Calculated properties

| Formula | Method | Result |
|---|---|---|
| trigonal zirconium ditelluride (0001)/monoclinic AlGa3N4(010) [wurtzite (11-20)] stack | r²SCAN+rVV10 | minimum atom–atom distance between film and substrate 3.04 Å; interface dipole -0.205 eV |
| cubic rhodium(111)/cubic YbPd(111) stack | r²SCAN+rVV10 | interface separation energy 3.40 J m-2; minimum atom–atom distance between film and substrate 2.68 Å |